rhombohedral Al2Zn2Ni3 (R-3m, #166); r2SCAN; ε2 at 0.5 eV excluding the intraband (Drude) term: 32; ε2 at 0.75 eV excluding the intraband (Drude) term: 24; ε2 at 1 eV excluding the intraband (Drude) term: 34; ε2 at 1.25 eV excluding the intraband (Drude) term: 34; ε2 at 1.5 eV excluding the intraband (Drude) term: 26; ε2 at 2 eV excluding the intraband (Drude) term: 12
monoclinic Au4Pd2Ca3 (C2/m, #12); r2SCAN; ε2 at 0.5 eV excluding the intraband (Drude) term: 77; ε2 at 0.75 eV excluding the intraband (Drude) term: 39; ε2 at 1 eV excluding the intraband (Drude) term: 23; ε2 at 1.25 eV excluding the intraband (Drude) term: 15; ε2 at 1.5 eV excluding the intraband (Drude) term: 12; ε2 at 2 eV excluding the intraband (Drude) term: 10
tetragonal Ag2TlCs2Br7 (I4/mmm, #139); r2SCAN+rVV10; ε2 at 0.5 eV excluding the intraband (Drude) term: 6.7; ε2 at 0.75 eV excluding the intraband (Drude) term: 5.1; ε2 at 1 eV excluding the intraband (Drude) term: 6.1; ε2 at 1.25 eV excluding the intraband (Drude) term: 6.1; ε2 at 1.5 eV excluding the intraband (Drude) term: 3.5; ε2 at 2 eV excluding the intraband (Drude) term: 0.84
hexagonal PdSmSb (P63/mmc, #194); r2SCAN; ε2 at 3 eV excluding the intraband (Drude) term: 12; ε2 at 5 eV excluding the intraband (Drude) term: 8.8
YCuAg (P21/c); r2SCAN; ε2 at 0.5 eV excluding the intraband (Drude) term: 82; ε2 at 0.75 eV excluding the intraband (Drude) term: 59; ε2 at 1 eV excluding the intraband (Drude) term: 43; ε2 at 1.25 eV excluding the intraband (Drude) term: 32; ε2 at 1.5 eV excluding the intraband (Drude) term: 23; ε2 at 2 eV excluding the intraband (Drude) term: 13
tetragonal SnPt4Sr2Si3 (P-4m2, #115); r2SCAN; ε2 at 3 eV excluding the intraband (Drude) term: 5.7; ε2 at 5 eV excluding the intraband (Drude) term: 5.9
monoclinic Sn2AuAgTe4 (P2/m, #10); r2SCAN+rVV10; ε2 at 0.5 eV excluding the intraband (Drude) term: 16; ε2 at 0.75 eV excluding the intraband (Drude) term: 9.9; ε2 at 1 eV excluding the intraband (Drude) term: 19; ε2 at 1.25 eV excluding the intraband (Drude) term: 22; ε2 at 1.5 eV excluding the intraband (Drude) term: 26; ε2 at 2 eV excluding the intraband (Drude) term: 22
tetragonal Pd8W (I4/mmm, #139); r2SCAN; ε2 at 0.5 eV excluding the intraband (Drude) term: 65; ε2 at 0.75 eV excluding the intraband (Drude) term: 58; ε2 at 1 eV excluding the intraband (Drude) term: 55; ε2 at 1.25 eV excluding the intraband (Drude) term: 54; ε2 at 1.5 eV excluding the intraband (Drude) term: 55; ε2 at 2 eV excluding the intraband (Drude) term: 35